Calculated properties

Calculations on AgAlSiSe4 (I-4) with r²SCAN+rVV10 and r²SCAN (remark: signs depend on the cell's orientation) yield a piezoelectric stress coefficient (e14) of 0.19 C/m², a piezoelectric stress coefficient (e15) of -0.07 C/m², a piezoelectric stress coefficient (e31) of -0.06 C/m² and a piezoelectric stress coefficient (e36) of 0.09 C/m².
With r2SCAN, we obtain for Cu₂ZnSiSe₂S₂ (C2) (remark: signs depend on the cell's orientation) a piezoelectric stress coefficient (e14) of 0.00 C/m², a piezoelectric stress coefficient (e16) of 0.04 C/m², a piezoelectric stress coefficient (e21) of 0.06 C/m², a piezoelectric stress coefficient (e22) of 0.02 C/m², a piezoelectric stress coefficient (e23) of -0.03 C/m² and a piezoelectric stress coefficient (e25) of -0.02 C/m².
With r2SCAN, we obtain for LaWBO₆ (P2₁) (remark: signs depend on the cell's orientation) a piezoelectric stress coefficient (e34) of 0.00 C/m² and a piezoelectric stress coefficient (e36) of 0.00 C/m².
Calculations on YInSe₃ (P3m1) with r²SCAN+rVV10 and r²SCAN (remark: signs depend on the cell's orientation) yield a piezoelectric stress coefficient (e15) of -0.04 C/m², a piezoelectric stress coefficient (e22) of 0.07 C/m², a piezoelectric stress coefficient (e31) of -0.21 C/m² and a piezoelectric stress coefficient (e33) of -0.71 C/m².
With r²SCAN and HSE06, we obtain for CaNbSi₂O₇ (C2) (remark: signs depend on the cell's orientation) a piezoelectric stress coefficient (e14) of 0.31 C/m², a piezoelectric stress coefficient (e16) of 0.30 C/m², a piezoelectric stress coefficient (e21) of -0.18 C/m², a piezoelectric stress coefficient (e22) of -0.21 C/m², a piezoelectric stress coefficient (e23) of -0.20 C/m² and a piezoelectric stress coefficient (e25) of 0.15 C/m².
With r²SCAN+U and HSE06, we obtain for CaY₂MoO₆ (P1) (remark: signs depend on the cell's orientation) a piezoelectric stress coefficient (e21) of 0.12 C/m², a piezoelectric stress coefficient (e22) of 0.16 C/m², a piezoelectric stress coefficient (e23) of 0.13 C/m², a piezoelectric stress coefficient (e24) of -0.06 C/m², a piezoelectric stress coefficient (e25) of 0.05 C/m² and a piezoelectric stress coefficient (e26) of 0.20 C/m².
With r2SCAN, we obtain for Y₂GeMoO₈ (I4̄) (remark: signs depend on the cell's orientation) a piezoelectric stress coefficient (e14) of -1.25 C/m², a piezoelectric stress coefficient (e15) of -0.49 C/m², a piezoelectric stress coefficient (e31) of -0.26 C/m² and a piezoelectric stress coefficient (e36) of -1.27 C/m².
Calculations on ZnInF₄ (P1) with r2SCAN (remark: signs depend on the cell's orientation) yield a piezoelectric stress coefficient (e21) of -0.13 C/m², a piezoelectric stress coefficient (e22) of -0.17 C/m², a piezoelectric stress coefficient (e23) of -0.47 C/m², a piezoelectric stress coefficient (e24) of 0.22 C/m², a piezoelectric stress coefficient (e25) of 0.09 C/m² and a piezoelectric stress coefficient (e26) of 0.16 C/m².
Calculations on ZnIn2TiO6 (R3) with r2SCAN (remark: signs depend on the cell's orientation) yield a piezoelectric stress coefficient (e11) of -0.61 C/m², a piezoelectric stress coefficient (e14) of 0.48 C/m², a piezoelectric stress coefficient (e15) of 1.02 C/m², a piezoelectric stress coefficient (e22) of 0.33 C/m², a piezoelectric stress coefficient (e31) of 2.70 C/m² and a piezoelectric stress coefficient (e33) of 3.81 C/m².
Calculations on Mn₄P₆ON₁₂ (I4̄3m) with r²SCAN and HSE06 (remark: signs depend on the cell's orientation) yield a piezoelectric stress coefficient (e14) of 0.16 C/m².
With r2SCAN, we obtain for Ca₂InGaO₅ (Cmc2₁) (remark: signs depend on the cell's orientation) a piezoelectric stress coefficient (e15) of 0.44 C/m², a piezoelectric stress coefficient (e24) of -0.06 C/m², a piezoelectric stress coefficient (e31) of 0.26 C/m², a piezoelectric stress coefficient (e32) of -0.08 C/m² and a piezoelectric stress coefficient (e33) of 0.67 C/m².
With r²SCAN+rVV10 and PBEsol+U, we obtain for MnGa₂Te₃S (P1) (remark: signs depend on the cell's orientation) a piezoelectric stress coefficient (e21) of 0.06 C/m², a piezoelectric stress coefficient (e22) of -0.04 C/m², a piezoelectric stress coefficient (e23) of 0.03 C/m², a piezoelectric stress coefficient (e24) of -0.01 C/m², a piezoelectric stress coefficient (e25) of 0.01 C/m² and a piezoelectric stress coefficient (e26) of -0.01 C/m².
Calculations on HgGeS (P3m1) with r²SCAN+rVV10 and r²SCAN (remark: signs depend on the cell's orientation) yield a piezoelectric stress coefficient (e15) of 0.07 C/m², a piezoelectric stress coefficient (e22) of -0.31 C/m², a piezoelectric stress coefficient (e31) of -0.18 C/m² and a piezoelectric stress coefficient (e33) of 0.44 C/m².
With r²SCAN and HSE06, we obtain for Eu₇Cl₂F₁₂ (P6̄) (remark: signs depend on the cell's orientation) a piezoelectric stress coefficient (e11) of 0.22 C/m² and a piezoelectric stress coefficient (e22) of 0.14 C/m².
With r²SCAN+U and HSE06, we obtain for ZnNi2IrO6 (R3) (remark: signs depend on the cell's orientation) a piezoelectric stress coefficient (e11) of -0.44 C/m², a piezoelectric stress coefficient (e14) of -0.08 C/m², a piezoelectric stress coefficient (e15) of -0.94 C/m², a piezoelectric stress coefficient (e22) of -0.96 C/m², a piezoelectric stress coefficient (e31) of -0.75 C/m² and a piezoelectric stress coefficient (e33) of -0.27 C/m².
Calculations on Ag₂Al₂Te₃S (C2) with r²SCAN+rVV10 and r²SCAN (remark: signs depend on the cell's orientation) yield a piezoelectric stress coefficient (e34) of 0.13 C/m² and a piezoelectric stress coefficient (e36) of 0.10 C/m².
Calculations on CrTiO₃ (P1) with r²SCAN+U and HSE06 (remark: signs depend on the cell's orientation) yield a piezoelectric stress coefficient (e21) of -0.30 C/m², a piezoelectric stress coefficient (e22) of -0.35 C/m², a piezoelectric stress coefficient (e23) of 0.13 C/m², a piezoelectric stress coefficient (e24) of 0.15 C/m², a piezoelectric stress coefficient (e25) of -0.50 C/m² and a piezoelectric stress coefficient (e26) of -0.02 C/m².
Calculations on LaCuZnAs₂ (P3m1) with r2SCAN (remark: signs depend on the cell's orientation) yield a piezoelectric stress coefficient (e15) of 0.48 C/m², a piezoelectric stress coefficient (e22) of -0.09 C/m², a piezoelectric stress coefficient (e31) of -0.16 C/m² and a piezoelectric stress coefficient (e33) of 0.03 C/m².
Calculations on Ca₂BiO₂(AsO₄) (Cmc2₁) with r2SCAN (remark: signs depend on the cell's orientation) yield a piezoelectric stress coefficient (e15) of -0.06 C/m², a piezoelectric stress coefficient (e24) of -0.19 C/m², a piezoelectric stress coefficient (e31) of 0.06 C/m², a piezoelectric stress coefficient (e32) of 0.50 C/m² and a piezoelectric stress coefficient (e33) of -0.07 C/m².
With r²SCAN and HSE06, we obtain for Gd3Y13O24 (P1) (remark: signs depend on the cell's orientation) a piezoelectric stress coefficient (e31) of -0.02 C/m², a piezoelectric stress coefficient (e32) of -0.02 C/m², a piezoelectric stress coefficient (e33) of -0.03 C/m², a piezoelectric stress coefficient (e34) of 0.01 C/m², a piezoelectric stress coefficient (e35) of 0.00 C/m² and a piezoelectric stress coefficient (e36) of 0.00 C/m².
With r2SCAN, we obtain for Cu₂InGaS₄ (I4̄) (remark: signs depend on the cell's orientation) a piezoelectric stress coefficient (e14) of -0.18 C/m², a piezoelectric stress coefficient (e15) of 0.00 C/m², a piezoelectric stress coefficient (e31) of -0.02 C/m² and a piezoelectric stress coefficient (e36) of -0.22 C/m².
Calculations on ErAl3(BO3)4 (R32) with r2SCAN (remark: signs depend on the cell's orientation) yield a piezoelectric stress coefficient (e11) of 0.92 C/m² and a piezoelectric stress coefficient (e14) of -0.33 C/m².
With r²SCAN+rVV10 and r²SCAN, we obtain for ordered Sn₀.₂₅Ge₀.₇₅Se (Pm) (remark: signs depend on the cell's orientation) a piezoelectric stress coefficient (e31) of 0.15 C/m², a piezoelectric stress coefficient (e32) of 0.15 C/m², a piezoelectric stress coefficient (e33) of 0.38 C/m² and a piezoelectric stress coefficient (e35) of 0.00 C/m².
With r²SCAN+rVV10 and r²SCAN, we obtain for CdIn₄P₄S (R3m) (remark: signs depend on the cell's orientation) a piezoelectric stress coefficient (e15) of -0.07 C/m², a piezoelectric stress coefficient (e22) of -0.08 C/m², a piezoelectric stress coefficient (e31) of -0.05 C/m² and a piezoelectric stress coefficient (e33) of 0.16 C/m².